Simulation summary

Compound & Symmetry & Case & Method & Remark & Result \\
\hline
defect complex of W_Zn and H near the interface of amorphous Al$_{2}$O$_{3}$ on amorphous InGaZn$_{4}$O$_{7}$ & - & a-InGaZn$_{4}$O$_{7}$ side of interface 1, d = 6.9 Å & TASK & one site in one model; shallow levels aren't counted; a lower state of another sort isn't counted & stable charge with the Fermi level at the VBM of amorphous InGaZn4O7 5 e; stable charge with the Fermi level at the CBM of amorphous InGaZn4O7 3 e \\
first intermediate in the cleavage of the Si–O bond of the SiO$_{2}$ cluster model SiF$_{3}$-OSiH$_{3}$ by OH⁻ in water & - & 4 further explicit waters, etchant at 1 mol/L, associative path; at this point: adduct & B3LYP-D4/C-PCM & - & Si-O distance (bond to the leaving group) 1.662 Å \\
2H-WS$_{2}$ & P6$_{3}$/mmc, No. 194 & defect pair of chlorine on the sulfur site and tantalum on the tungsten site, 2H polytype, at the measured lattice, charge 0, atom: S with 2 W at 2.41 Å and 1 Ta at 2.43 Å, 2.4 Å from the defect & PBEsol ΔSCF on r²SCAN geometries & such values missed their lab check, which had only other elements & core-level S 2p binding-energy shift (relative to the perfect crystal) -0.24 eV \\
MoCl$_{5}$···CH$_{3}$C(O)OH reactant complex on the gas-phase protonolysis pathway to Mo(CH$_{3}$C(O)O)Cl$_{4}$ + HCl & - & spin doublet & ωB97M-V//ωB97X-D3(BJ) & not checked against measurements & enthalpy at 298 K relative to the separated reactants -80.9 kJ/mol \\
sinoite (Si$_{2}$N$_{2}$O) & - & copper on the silicon site, total magnetization (μB): 3 for q = 0, 2 for q = -1 & DD-r²SCAN & such values missed their lab check & relaxation energy (charge 0, from the geometry of charge -1) 0.98 eV; Huang Rhys factor (charge 0, from the geometry of charge -1) 18; effective phonon energy (charge 0, along the 0/-1 configuration coordinate) 46 meV; relaxation energy (charge -1, from the geometry of charge 0) 1.08 eV; Huang Rhys factor (charge -1, from the geometry of charge 0) 18; effective phonon energy (charge -1, along the 0/-1 configuration coordinate) 51 meV \\
H-passivated Ge(111) & - & reaction CH3(g) + H* → CH4(g) (abstraction by a radical) at a surface Ge atom, periodic surface cell, 1.25 nm² & rev-vdW-DF2//r²SCAN+rVV10 & not checked against measurements; its electronic state is in doubt & reaction energy (from the separated reactants to the adsorbed products, before desorption) -1.82 eV; desorption energy of the gaseous product 0.09 eV \\
reaction Ti(CH3)(NH3)Cp2* → Ti(CH3)Cp2* + NH3* on N/Ti-terminated TiN(100) & - & - & r²SCAN+rVV10//rev-vdW-DF2 & the same calculation in rev-vdW-DF2 missed its lab check & activation barrier from the adsorbed reactant 0.30 eV \\
dimerized (100) face of Si$_{0.5}$Ge$_{0.5}$, each dimer carrying OH on its silicon atom and H on its germanium atom, with the OH groups zigzagging from side to side along the row & - & Al atom (in C2H6Al; bonded to 2 C, and to O of the surface) of reacted AlMe3 (split into C2H7AlO (with OH from the slab, with no bond to the surface) and CH3 (on Si)), adsorption density 0.82 nm⁻² & PBEsol ΔSCF on r²SCAN+rVV10 geometries & not checked against measurements; one random arrangement of the alloy; other products may be lower & core-level Al 2p3/2 binding-energy shift (relative to Al bonded to 3 C in gaseous AlMe3) -1.61 eV \\
initially bare diamond(100), with symmetric dimers (2×1), after adsorbing 7.9 HCl per nm² & - & 1.01 nm^2 surface supercell & r²SCAN+rVV10 & from a provisional projection; r2SCAN+rVV10's magnetism here may be an artefact & mean H-C ICOHP (added H bonded to 1 C) -8.58 eV; mean H-C bond order ICOBI (added H bonded to 1 C) 0.88 \\
a-In–Ga–Zn–O with cation ratio In:Ga:Zn = 1:3:6 & - & O atom (bonded to 4 Zn; 3.63 Å from the defect) at an O vacancy with one H 3.7 Å away (charge -1; as H on metal; the missing O was bonded to 1 Ga and 3 Zn; the metals nearest to the vacant site are Ga at 1.3 Å, Ga at 1.7 Å, Zn at 2.3 Å, Zn at 3.3 Å and Zn at 3.4 Å) & DFT-r2SCAN & not checked against measurements; a learned potential made the glass; metals trap two of the electrons, and in HSE06 such forms are almost never as stable as charge +1; without the cell's charged background, about 0.2 eV higher per unit of positive charge; with the core hole its sign may differ & initial-state O 1s binding-energy shift (relative to its element's mean in the defect-free film) -0.29 eV; initial-state O 1s binding-energy shift (relative to the same atom without the defect) 0.15 eV \\
pristine (10-10) face of GaN & - & ordered monolayer of the alcohol C10H5F17O (R-OH → RO* + H*, R = 1H,1H,2H,2H-perfluorodecyl, H* on a surface anion), 2.43 molecules/nm², 2 per cell & rev-vdW-DF2 & not checked against measurements & reaction energy per molecule (from the uncoated surface and the gas, negative if favourable) -3.05 eV; reaction energy per area (from the uncoated surface and the gas, negative if favourable) -7.4 eV/nm² \\
interstitial H in amorphous In-Mg oxide (In:Mg = 5:1) & - & mean over sites & DFT-HSE06 & a learned potential made the glass; not checked against measurements & lowest single-hop barrier (charge +1, the proton moves to another O) 0.63 eV \\
gaseous GeCl4(NHMe2) & - & name: tetrachloro(dimethylamine)germanium & binary-encounter-Bethe (BEB) theory on G0W0 levels//ωB97X-D3(BJ) & not checked against measurements & electron-impact ionization rate coefficient (Maxwellian electrons, kT = 2 eV) 4.8e-16 m³/s; electron-impact ionization rate coefficient (Maxwellian electrons, kT = 3 eV) 4.6e-15 m³/s; electron-impact ionization rate coefficient (Maxwellian electrons, kT = 5 eV) 3.3e-14 m³/s; electron-impact ionization rate coefficient (Maxwellian electrons, kT = 10 eV) 1.8e-13 m³/s \\
hydroxylated rutile SnO$_{2}$(110) with terminal OH at 4.7 nm⁻² and bridging OH at 4.7 nm⁻² & - & reaction OH* + N2H4 → NHNH2* + H2O (surface group's replacement), periodic surface cell, 1.29 nm² & transition-state theory on HSE06-D3(BJ)//r²SCAN+rVV10 & not checked against measurements; a spin crossing wasn't calculated; charge probably enters the slab's conduction band, so it's sensitive to the k-mesh and method; its electronic state is in doubt; sensitive to the slab's thickness & log10 of the rate of crossing the barrier in s⁻¹ (from the gas at 1 Torr, per free site, 100 °C) -6.9; log10 of the rate of crossing the barrier in s⁻¹ (from the gas at 1 Torr, per free site, 200 °C) -5.0; log10 of the rate of crossing the barrier in s⁻¹ (from the gas at 1 Torr, per free site, 300 °C) -3.7; log10 of the rate of crossing the barrier in s⁻¹ (from the gas at 1 Torr, per free site, 400 °C) -2.8; log10 of the rate constant of crossing the barrier in s⁻¹ (from the adsorbed state, 100 °C) -4.0; log10 of the rate constant of crossing the barrier in s⁻¹ (from the adsorbed state, 200 °C) -0.4 \\
amorphous In-Zn-O with In:Zn = 1:5 & - & O atom (bonded to 1 In and 3 Zn; 2.99 Å from the defect) at an O vacancy holding two H (charge +2; as one H on metal and a hydroxyl; the missing O was bonded to 2 In and 2 Zn; nearest metals Zn at 1.8 Å, In at 2.4 Å, In at 2.4 Å, Zn at 2.8 Å and Zn at 3.6 Å) & DFT-r2SCAN & such values missed their lab check; a learned potential made the glass & quadrupole coupling C_Q of ¹⁷O 2.00 MHz; field-gradient asymmetry η 0.34 \\
gas-phase dissociation Cr(CO)5(CNMe)⁻ (in loosely held pieces) → Cr(CO)5 + CNMe⁻ (as loosely held pieces) & - & CNMe: methyl isocyanide & ωB97M-V//ωB97X-D3(BJ) & not checked against measurements & dissociation energy at 0 K 2.47 eV \\
GaSb (F-43m) with Cd on 6.25% of the Ga sites (1.1×10²¹ cm⁻³) & - & periodic array of neutral dopants, at the undoped r2SCAN+rVV10 lattice & DFT-r2SCAN & not checked against measurements & theoretical change in the band gap from the dopants' lattice strain alone -0.069 eV \\
a-In–Ga–Zn–O with cation ratio In:Ga:Zn = 2:1:2 & - & In atom (bonded to 6 O; 3.56 Å from the defect) at an O vacancy holding one H (charge -1; as H on metal; the missing O was bonded to 2 In and 1 Ga; nearest metals Ga at 1.6 Å, In at 1.6 Å, In at 2.8 Å, Ga at 3.2 Å and Zn at 3.5 Å) & LAK on r²SCAN geometries & such values missed their lab check, which had only other elements; a learned potential made the glass; it may ionize in a larger cell; metals trap two of the electrons, and in HSE06 such forms are almost never as stable as charge +1 & quadrupole coupling C_Q of ¹¹⁵In 203 MHz \\
amorphous In-Ga-O with In:Ga = 1:1 & - & O atom (bonded to 3 Ga; 2.64 Å from the defect) at an O vacancy holding one H (charge +1; as H on metal; the missing O was bonded to 1 In and 2 Ga; nearest metals Ga at 1.6 Å, In at 2.1 Å, Ga at 2.1 Å, In at 3.5 Å and Ga at 3.7 Å) & DFT-r2SCAN & such values missed their lab check; a learned potential made the glass; the sign means little, as η is near 1 & quadrupole coupling C_Q of ¹⁷O -4.87 MHz; field-gradient asymmetry η 0.97 \\
alpha-Al$_{2}$O$_{3}$ & R-3c, No. 167 & defect pair of carbon on the aluminum site and magnesium on the aluminum site, charge +3, C1 symmetry, atom: the defect's C, with 3 O as neighbours & DFT-r2SCAN & the ground state's spin is unsure & on-site force constant (stiffest axis, with all other atoms held) 70.0 eV/Å²; on-site force constant (middle axis, with all other atoms held) 62.6 eV/Å²; on-site force constant (softest axis, with all other atoms held) 24.5 eV/Å² \\
N out-diffusion at the Nb(110) surface & - & 1.6 N/nm², most stable site at 2.15–4.3 Å depth → most stable site at depth ≤ 2.15 Å & BEEF-vdW on rescaled rev-vdW-DF2 geometries & the same calculation in rev-vdW-DF2 missed its lab check & overall barrier (without zero-point energy) 1.79 eV \\
first transition state for Si–N bond cleavage in SiF$_{3}$-NHSi(CH$_{3}$)$_{3}$ (SiCN cluster model) by HF in water & - & 3 further explicit waters, etchant at 1 mol/L, associative path; at this point: Si-F forms and 2 H transfers & ωB97M-V/SMD//B3LYP-D4 & - & Si-N Wiberg bond order (bond to the leaving group) 0.84; intrinsic atomic orbital charge on the central Si 2.02 e; intrinsic atomic orbital charge on the leaving N -1.18 e; Si-F Wiberg bond order (forming bond) 0.18 \\
perovskite SrTiO$_{3}$/BaZrO$_{3}$ (111) superlattice & - & 2/2 cation monolayers per period, unstressed, P1 phase, a ≤ b ≤ c in pseudocubic notation & DFT (LDA) & the same calculation in r2SCAN+rVV10 missed its lab check; functionals disagree on how polar it is; the cell is polar, so this may be a frozen ferroelectric's response; omits the quantum motion that keeps real SrTiO3 non-polar & soft-mode frequency along a 62 cm-1; soft-mode frequency along b 62 cm-1; soft-mode frequency along c 78 cm-1; soft-mode share of the ionic permittivity along a 0.54; soft-mode share of the ionic permittivity along b 0.38; soft-mode share of the ionic permittivity along c 0.28 \\
Si vacancy near the nitrided SiO$_{2}$/4H-SiC interfaces on both polar faces & - & 0.6 Å into the 4H-SiC from interface 1, the Si face, (0001), of 4H-SiC against nitrided SiO2, at a site bonded to 3 C + 1 N & DFT-HSE06 & one site in one model & net spin moment (charge state -3) 1 μB; shortest distance across the vacancy, C-C (charge state -3) 3.30 Å; largest Hirshfeld spin of one atom, on C (charge state -3) 0.55 μB \\